Computed values

Calculations on an ordered monolayer of the thiol C8H18S (R-SH → RS* + H*, R = octyl, H* on a surface anion) on clean α-Al2O3(1-102) surface (packing density 4.11 molecules/nm², 1 per supercell) with r²SCAN+rVV10 on rev-vdW-DF2 geometries (remark: this kind of calculation missed its lab check; such changes were mostly too negative) yield a ΔWF upon coating (vacuum-level offset, band bending not included) of 0.32 eV.
With r²SCAN+rVV10, we obtain for the reaction B-O + CH3OH → B-OCH3 + H-O of one molecule with one B-O bond in B- and P-doped silica glass with B:P:Si = 3:2:14 (simulated as Si28B6P4O75) (one typical scissile bond of 1.36 Å, first coordination shell of the attacked B: 3 O, of the leaving O: 1 B and 1 Si subtending 124°) (remark: not checked against measurements; the glass is a bond-switching model) an insertion energy of the intact molecule from the gas phase to a site beside the bond in the empty glass of -0.67 eV.
Calculations on Ga+Y co-substituted AlN in the zinc blende structure (cation site fractions: Ga 16.7%, Y 16.7%) (relaxed lattice parameters and positions (zero stress), one Al32Ga8Y8N48 SQS, no configurational averaging) with HSE06 on r²SCAN+rVV10 geometries (remark: this method missed its lab check) yield a calculated energy gap (counting any defect levels) of 4.02 eV.
Calculations on Au substituting for Si at an undissociated screw dislocation in Si (space group Fd-3m) (Burgers vector 1/2⟨110⟩, line along ⟨110⟩, core structure: glide set, reconstructed with a double period, one defect per 15.4 Å of line) with dielectric-dependent r²SCAN hybrid on r²SCAN geometries (remark: the same calculation in r2SCAN missed its lab check) yield a defect–dislocation binding energy for q = 0, positive for attraction of 1.60 eV.